DFT results

crystal & space group & case & functional & theoretical direct band gap [eV] \\
\hline
InGa₂TeSe₂ & Cm & nanosheet, 2 layers thick & HSE06+D3(BJ) & 1.817 \\
(010) Ba₂CN₂I₂ surface & C2/m & t_film = 7.1 Å & HSE06 hybrid DFT & 4.064 \\
(010) BeCd₂SeTe₂ surface & Imm2 & t_film = 8.5 Å & DFT (PBEsol) & 1.230 \\
(010) MgSn₂Sb₂ surface & Cmc2₁ & t_film = 8.6 Å & r2SCAN meta-GGA & 0.203 \\